Calculated properties

1. Cu3AlS4 [I-42m, no. 121], neutral aluminum antisite on the copper site (site 1 of 2), 40-site supercell, all Δμ = 0 relative to the elemental phases: vdW-DF3-opt2 (remark: doubtful: it includes the strain energy of another functional's geometry) ΔEf -2.45 eV
2. SrPbSn2O6 [I-42m, no. 121]: HLE17 orientationally averaged effective hole mass (harmonic average) 1.755 m₀
3. CaRuBi2O8 [P2/m], neutral O vacancy (site 1 of 3), 24-atom cell, from the pure elements: DFT-r2SCAN ΔEf 0.55 eV
4. Zr5AgSn3 [P63/mcm, no. 193], cadmium-on-silver substitution, 1/4 substitution: OFR2 (remark: doubtful: it includes the strain energy of another functional's geometry) ΔE_sub -0.05 eV
5. Ni8In [I4/mmm, no. 139]: PET-OMat-S (machine-learned potential) mean atomic volume 11.7 Å3/atom
6. LaYBC2 [I4mm, no. 107], (100) surface plane, slab thickness = 11.2 Å: DFT (LDA) density of states within about 0.2 eV of the Fermi energy 0.506 states/eV per atom
7. Sc2ZnAl3 [P63/mmc, no. 194]: MACE-MPA-0 (machine-learned potential) frequency of the lowest Γ-point optical mode (negative values denote imaginary frequencies) 92.40 cm⁻¹
8. titanite-type CaGe2O5 [C2/c, no. 15]: r2SCANh computed largest energy gap near the Fermi level 4.276 eV, computed gap between the highest occupied and lowest unoccupied levels 4.276 eV
9. MoCuAl4 [I4/mmm], In substituting for Al, 1 in 16: BEEF-vdW (remark: doubtful: it includes the strain energy of another functional's geometry) ΔE_sub 0.64 eV
10. CuGaGe [F-43m, no. 216]: DFT-r2SCAN (remark: doubtful) density of states within about 0.4 eV of the Fermi energy 0.315 states/eV per atom
11. Sb6S2Te7 [C2/m], (100) surface, 8.3 Å film: DFT-HSE06 computed min. direct gap 1.269 eV
12. In3Ga5P8 [Amm2], neutral P vacancy (site 2 of 5), 32-atom cell, from the pure elements: MACE-MPA-0 (machine-learned potential) ΔEf 1.97 eV
13. Sc4Au3In [R-3m, no. 166]: DFT-r2SCAN a 4.840 angstrom, lattice parameter c 23.75 angstrom, ρ 9.155 g/cc, avg. NN distance rNN 2.885 angstrom, shortest nearest-neighbor distance 2.825 angstrom
14. Pu2Ir3Rh3B4 [P6/mmm], Y substituting for Pu (next to 6 B, 2 Pu and 12 Rh), 1 in 4: PBEsol+SOC density of states within about 0.4 eV of the Fermi energy 0.867 states/eV per atom, net spin magnetisation per cell 13.2 μB, maximum atom-resolved spin moment 4.450 μB, max. abs. orbital moment on a single atom 3.257 μB
15. Ac2Cu2O5 [C2/m, no. 12]: DFT-PBEsol frequency of the lowest Γ-point optical mode (negative values denote imaginary frequencies) 72.99 cm⁻¹
16. Sr4RuFe3O12 [P4/mmm, no. 123], neutral iron vacancy defect (site 1 of 3), 40-atom supercell: PBEsol+DMFT largest paramagnetic-state d-shell local moment at long times 3.450 μB, max. instantaneous d moment 3.644 μB
17. NbPtS4 [P-3m1, no. 164], chlorine-on-sulfur substitution (next to 3 Nb), 1/16 substitution: DFT (LDA) density of states within about 0.4 eV of the Fermi energy 0.345 states/eV per atom
18. Sr2IrO3 [Immm, no. 71]: DFT-r2SCAN a 3.664 angstrom, lattice parameter b 3.827 angstrom, lattice parameter c 12.96 angstrom, ρ 7.595 g/cc, avg. NN distance rNN 2.155 angstrom, shortest nearest-neighbor distance 1.914 angstrom
19. Sr2PtNSb [P4/mmm, no. 123], calcium-on-strontium substitution, 1/12 substitution: DFT (LDA) (remark: doubtful: it includes the strain energy of another functional's geometry) ΔE_sub 0.14 eV
20. Zr2Sn3Se10 [C2/m, no. 12], neutral tin vacancy defect (site 2 of 2), 30-atom supercell: vdW-DF-C09 (remark: doubtful: the cell, or its vacuum, may be too small for this result) computed largest energy gap near the Fermi level 0.661 eV, computed gap between the highest occupied and lowest unoccupied levels 0.661 eV
21. In2Al3P5 [Cm, no. 8], gallium-on-aluminum substitution (site 2 of 3), 1/9 substitution: DFT (LDA) computed largest energy gap near the Fermi level 1.439 eV, computed gap between the highest occupied and lowest unoccupied levels 1.439 eV
22. PdSiS3 [C2/m, no. 12], antimony-on-palladium substitution, 1/6 substitution: r2SCAN+rVV10 (remark: doubtful) net spin magnetisation per cell 1 μB, maximum atom-resolved spin moment 0.487 μB
23. Ca10N4SeS3 [P1, no. 1]: DFT-PBEsol electron effective mass 0.33 m₀
24. Y4Sc3 [I4/mmm, no. 139]: PET-OMAD-S (machine-learned potential) (remark: without LO-TO splitting) maximum zone-center phonon frequency (no LO-TO splitting) 176 cm⁻¹
25. Ba2PtCuSb2 [P-6m2, no. 187], neutral copper vacancy defect, 24-site supercell, all Δμ = 0 relative to the elemental phases: DFT-r2SCAN ΔEf 0.58 eV
26. SrAgCuGe2 [I-4m2], neutral Sr vacancy, 25-atom cell: OFR2 density of states within about 0.4 eV of the Fermi energy 0.407 states/eV per atom
27. BaIrO5 [P-1]: vdW-DF-cx computed energy band gap 0.00 eV
28. Ca2RhAl3 [P63/mmc], (10-10) surface, 9.6 Å film: HSE12s density of states within about 0.2 eV of the Fermi energy 0.442 states/eV per atom
29. MgCoGa2 [P21/c, no. 14]: DFT-PBEsol mean atomic volume 14.8 Å3/atom
30. AlB2-type ZrB2 [P6/mmm], Gd substituting for Zr, 1 in 8: DFT-PBEsol density of states within about 0.4 eV of the Fermi energy 0.111 states/eV per atom, spin polarization near the Fermi level -1.60 %, net spin magnetisation per cell 6.992 μB, maximum atom-resolved spin moment 6.836 μB
31. Hf3CoSi3 [C2/m, no. 12], aluminum-on-silicon substitution (next to 3 Co, 5 Hf and 1 Si), 1/18 substitution: DFT-HSE06 density of states within about 0.4 eV of the Fermi energy 0.349 states/eV per atom
32. YTlGeBr6 [P312], (11-20) surface, 14.4 Å film: DFT-HSE06 computed min. direct gap 4.271 eV